DFT results

alpha-Al2O3 in R-3c, N on O's site next to interstitial Cu, charge +1, spin 1/2, about C1 symmetry, nucleus: Cu with 1 N at 1.90 Å, 5 O at 1.96 to 2.05 Å and 2 Al at 2.22 to 2.25 Å, part of the defect and with the most spin; DD-PBE0 on HSE06 geometries (remark: not checked against measurements); ⁶³Cu quadrupole coupling constant C$_Q$: -100 MHz